formula  symmetry  system  theory  computed smallest direct gap [eV]
ordered Ga$_{0.5}$Al$_{0.5}$S  Pnma, no. 62  -  DD-r2SCANH  2.709
Bi$_2$O$_6$W  Aea2, no. 41  uniaxial [010] strain of -1.5%  GW (G0W0@HSE06)  3.728